Calculated properties

At the r²SCAN+rVV10 level, Sr-doped monoclinic Hf0.5Zr0.5O2 (P21/c) with Sr on 3.12% of cation sites and charge-compensating vacancies on 1.56% of O sites (-1% biaxial strain relative to the polar phase's (001) plane, lowest-energy orientation for this phase, one Zr16Hf15SrO63 SQS cell) shows a mean Bader charge on Zr atoms of 2.67 e.